Computed values

wurtzite GaN [P63mc], Al on Ga's site next to C on N's site | DFT-r2SCAN | transition level ε(3+/0) measured from the VBM -0.48 eV | transition level ε(0/-) measured from the VBM 0.44 eV
SrPTe3 [P2_1/c], substitutional N impurity at the P site | r²SCAN+rVV10 with HSE06 band edges | no-phonon line energy for hole trapping by the defect in charge state -1 1.32 eV | Franck–Condon relaxation energy on hole trapping by the -1 charge state 0.69 eV | mean energy of the phonons coupled to hole capture by a centre of charge -1 13 meV | Huang–Rhys factor S (lower bound, hole capture, q = -1) 54.9 | ΔE_b (classical, nonradiative hole capture, q = -1) 0.14 eV | emission peak energy for radiative hole capture in charge state -1 0.63 eV
α-quartz GeO2, H at an interstitial site next to a substitutional N impurity at the O site | DFT-HSE06 (remark: the host may rearrange around N_O(+2)) | binding energy of the complex (positive = bound) for Fermi level at the host's own trapped hole's level -1.79 eV
paramontroseite VO2(101) slab, top layer O, then VO | DFT-r2SCAN | isotropic surface stress f (tensile positive) -1.9 N/m
Cs2ZrF6 [P-3m1], substitutional Al impurity at the Zr site | r²SCAN with HSE06 band edges (remark: further charges may be stable) | 300 K emission peak width (FWHM) for capture of a CBM electron by the 0 charge state 0.99 eV
HoP [Fm-3m] | DFT-r2SCAN | E_f -1.88 eV/atom
baddeleyite-type HfO2, N at an interstitial site next to a substitutional F impurity at the O site | PBE0 (remark: F_O–N_i can rearrange into a lower defect) | metastable transition level ε(2+/+) measured from the VBM 2.60 eV | metastable transition level ε(+/0) measured from the VBM 2.61 eV
V0.125Ge0.875O2 [P42/mnm], random alloy | r²SCAN+U | mean atomic volume 9.4 Å^3/atom
KPrS2(10-14) slab [R-3m], top layer S, then KPr | r²SCAN+rVV10 | specific surface energy 0.53 J/m²
6H-ZnS [P63mc], Zn vacancy, site 2b at 1/3 2/3 0.83 | r²SCAN with HSE06 band edges (remark: further charges may be stable) | number of unpaired electrons per defect of charge +2 0.00 | number of unpaired electrons per defect of charge -1 1 | number of unpaired electrons per defect of charge -2 0.00
CaV0.5Fe0.5O3 [Pnma], random solid solution | r²SCAN+U | average magnitude of the local Fe spin moment (atomic spheres) 3.89 Bohr magnetons | average magnitude of the local O spin moment (atomic spheres) 0.07 Bohr magnetons
Y3CuGeS7 [P6_3], Ge antisite on the Y site | r²SCAN with HSE06 band edges | zero-phonon line (ZPL) for electron capture at q = 0 2.23 eV | structural relaxation energy after a defect of charge 0 captures an electron 0.39 eV | mean phonon energy E_ph for capture of an electron by the 0 charge state 24 meV | lower-bound estimate of the Huang–Rhys parameter S for electron trapping in charge state 0 16.4 | classical barrier for electron capture by multiphonon emission at a center of charge 0 2.17 eV | photoluminescence peak energy for radiative recombination of a conduction-band electron with the defect in charge state 0 1.84 eV
Sr2Zn2As3 [C2/m], As vacancy, site 4i at 0.43 0 0.38 | DFT-HSE06 | transition level ε(+/0) measured from the VBM 0.55 eV | transition level ε(+/0) measured down from the CBM 0.10 eV | transition level ε(0/-) measured from the VBM 0.59 eV | transition level ε(0/-) measured down from the CBM 0.07 eV
MgCdTe2(110) slab [Pmc2_1], top layer MgCdTe2, then MgCdTe2, from the bulk band edges | r²SCAN+rVV10 | E_vac − E_CBM 3.84 eV
Sr2O(CN2) [R-3m], Sr vacancy | DFT-HSE06 | transition level ε(-/2-) measured from the VBM 0.96 eV | transition level ε(-/2-) measured down from the CBM 3.96 eV
ZnAu2F8 [P21/c], Au on Zn's site | r²SCAN with HSE06 band edges | 300 K emission peak width (FWHM) for capture of a CBM electron by the +1 charge state 0.48 eV
MnFe8 [I4/mmm], neutral Mn vacancy, Mn-rich regime | DFT-r2SCAN | formation energy E_f 1.36 eV
monoclinic Ga2O3, substitutional Zr impurity at the Ga site next to a substitutional N impurity at the O site | DFT-r2SCAN | metastable transition level ε(4+/3+) measured from the VBM -0.12 eV
Cs4PbO4(100) slab [P2_1/c], top layer CsO, then Cs, from the bulk band edges | r²SCAN+rVV10 | E_vac − E_CBM 1.20 eV
KCa4(BO3)3 [Ama2], substitutional F impurity at the O site, 4b position, fractional coordinates 0.25, 0.03, 0.59 | r²SCAN with HSE06 band edges | transition level ε(+/-) measured from the VBM 5.06 eV | transition level ε(+/-) measured down from the CBM 1.42 eV
α-V2O5, substitutional Mo impurity at the vanadium site | r²SCAN+rVV10 with HSE06 band edges (remark: further charges may be stable) | number of unpaired electrons per defect of charge +1 0.00 | number of unpaired electrons per defect of charge 0 1
MnGaSn(110) slab [I4/mmm], top layer GaSn, then Mn | DFT-r2SCAN | vacuum work function 4.14 eV
In2TeSe2 [I4_1md], interstitial Te | DFT-HSE06 | transition level ε(2+/0) measured from the VBM 0.47 eV | transition level ε(2+/0) measured down from the CBM 1.73 eV
K2Mg2AsP [P4mm], Mg vacancy | r²SCAN+rVV10 with HSE06 band edges | number of unpaired electrons per defect of charge -1 1 | number of unpaired electrons per defect of charge -2 0.00